Computed values

| formula | symmetry | case | functional | result |
|---|---|---|---|---|
| SnPbGe4Si10 | Amm2 | - | GFN1-xTB (tight binding) | volume per atom 24.1 Å³ per atom |
| CoPt₃Se₈ | R-3m | - | HISS | electronic density of states near the Fermi level (within about 0.4 eV) 0.251 states/eV per atom |
| ordered Cd₀.₄Zn₀.₆S₀.₂Te₀.₈ | Cm | neutral sulfur monovacancy, 40-atom simulation cell, with respect to the elemental phases | r²SCAN+D4 | formation enthalpy 2.75 eV |
| Mg₉In₂Sn | P4/mmm | neutral indium interstitial, 24-atom supercell | HISS | electronic density of states near the Fermi level (within about 0.4 eV) 0.325 states/eV per atom |